{"formula": "P1 Pd4", "sg": "#65", "xc": "the RPA on formation and cohesion (on r²SCAN's orbitals)", "ACFDT-RPA formation energy [eV/atom]": -0.38, "E_coh (RPA) [eV/atom]": 3.91}